Simulation summary

Formula, Space group, Case, Functional, Remark, net spin moment [μ_B/atom]
Ag8Co, "I4/mmm, no. 139", -, PBEsol+SOC, not the ground state, 0.18
Cs2Li2RhO4, Immm, +1% biaxial strain in the (001) plane, r²SCAN, -, 0.11